Calculated properties

SiO2(101) (α-cristobalite) with a surface F density of 4.9 nm⁻², one impact of a neutral 50 eV Ar atom, perpendicular impact on a slab at 0 K, lateral offsets of 0.67 Å from F lying 0.9 Å above the uppermost host atom and 1.21 Å from Si lying 0.6 Å below it, depth positive below that atom
functional: r2SCAN molecular dynamics
remark: one trajectory, not a mean
distance from the projectile to its nearest atom (at 0.8 fs): 3.24 Å
distance from the projectile to its nearest atom (at 5 fs): 2.60 Å
distance from the projectile to its nearest atom (at 9.2 fs): 1.99 Å
distance from the projectile to its nearest atom (at 13.4 fs): 1.51 Å
distance from the projectile to its nearest atom (at 16.1 fs): 1.40 Å
distance from the projectile to its nearest atom (at 19.2 fs): 1.53 Å

rearranged form of amorphous Al2O3 with F, one impact of a neutral 50 eV Ar atom, incident along the normal, on a line that passes 0.41 Å from Al 1.6 Å below the top and 1.94 Å from O 0.8 Å below the top, slab at 0 K, depths below the host's highest atom, negative above it
functional: r2SCAN molecular dynamics
remark: one trajectory, not a mean; a learned potential made the glass
distance from the projectile to its nearest atom (at 32.6 fs): 2.29 Å
distance from the projectile to its nearest atom (at 50.4 fs): 2.73 Å
distance from the projectile to its nearest atom (at 151 fs): 2.49 Å
distance from the projectile to its nearest atom (at 210 fs): 3.10 Å
distance from the projectile to its nearest atom (at 261.6 fs): 3.60 Å
distance from the projectile to its nearest atom (at 314.4 fs): 3.55 Å